DFT results

With TASK on r2SCAN geometries, we obtain for Ti-doped InGaZnO₄ (R3m, 25% of Zn sites substituted, 3.1×10²¹ cm⁻³) (gallium and zinc occupying different crystal layers, neutral dopant superlattice, r2SCAN cell parameters of the undoped host, site symmetry m (C_s), SOC excluded) (remark: not checked against measurements; another form is close in energy, and other methods may prefer it; dopant states pin the Fermi level, so the carrier count is an estimate; the valence band edge is ill-defined) a Ē(third-lowest majority-spin Ti d level, CB) − E_VBM of 4.45 eV, a bottom of the third-lowest majority-spin Ti d level in the conduction band (above the valence band edge) of 4.32 eV, a top of the third-lowest majority-spin Ti d level in the conduction band (above the valence band edge) of 4.58 eV, an occupation of the third-lowest majority-spin Ti d level in the CB of 5 % and a share on Ti of the third-lowest majority-spin Ti d level in the conduction band of 81 %.